DFT results

GaAs, complex of a substitutional Cu impurity at the Ga site and a substitutional B impurity at the Ga site, charge -1, Cs symmetry, local vibrational mode: the 3rd highest of 3 by HSE06 at r2SCAN's lattice => harmonic frequency calculated in the 64-atom host supercell with one k-point 484 cm^-1
m-ZrO2, complex of a substitutional Y impurity at the Zr site and a substitutional Sc impurity at the Zr site, charge -1, spin 1/2, about C1 symmetry, nucleus: Zr with 7 O at 2.06 to 2.19 Å, 2.18 Å from the atom with the most spin by HSE06 hybrid DFT (remark: this charge is never the stable one; the isotropic part is numerically unsure by about 3 MHz; the isotropic part lacks core polarization) => ⁹¹Zr Fermi contact term A_iso 10.8 MHz